First-principles data

crystal, system, functional, remark, base-10 logarithm of the uptake rate on Ru(0001) relative to SiOCH at 250 °C, base-10 logarithm of the uptake rate on Ru(0001) relative to SiOCH at 350 °C
"bare Ru(0001) versus methylated amorphous SiO2 (a model of SiOCH), with 2.8 Si-CH3 and 1.4 OH per nm²", "initial uptake of bis(ethylcyclopentadienyl)ruthenium after the inhibitor chlorotrimethylsilane (100 Pa; a full layer wherever it stays), precursor at 10 Pa", transition-state theory on r2SCAN+rVV10 (no better than guessing on published processes), "this method missed its lab check on sticking probabilities; first steps on ideal surfaces, not a film's selectivity; one patch of a glass that a learned potential made; the slab may have a lower form; this approach missed its lab check on selectivity; uptake on Ru(0001) may be too high; uptake on SiOCH may be too high", 18.6, 15.6